DFT results

Crystal  Symmetry  Case  Theory  DOS within ~0.4 eV of E$_F$ [states/eV per atom]
CaRh$_6$As$_4$  P-6m2  Bi replacing As (9-fold site), 1 of 12 replaced  optB88-vdW  0.496
ScPtAl  Pnma  -  LDA  0.542
Mg$_3$In  P6$_3$/mmc  -  r²SCAN  0.397
Nb$_2$W$_2$S$_5$Te$_3$  P3m1  Bi replacing Nb (site 2 of 2), 1 of 6 replaced  LDA  0.486
In$_3$Se$_4$  -  Pb replacing In (6-fold site) in a sheet, 1 of 12 replaced  HSE06  0.158
CaPtGe  Imm2  Al substituting for Pt, 1 in 8  r2SCAN+SOC  0.290
Au$_{14}$AgAl  P4/mmm  -  r²SCAN  0.287
Sc$_3$In$_2$Te$_6$  C2/m  -  r2SCAN+D3(BJ)-ATM  0.257